First-principles data

interstitial boron at the (310)[001] Σ5 symmetric tilt grain boundary of fluorite CoSi<sub>2</sub>, 1 solute atom per 0.89 nm² by RPBE (remark: not checked against measurements) → segregation energy for the energetically preferred site, interstitial solute in bulk CoSi<sub>2</sub> as reference (negative = stable segregation) -2.37 eV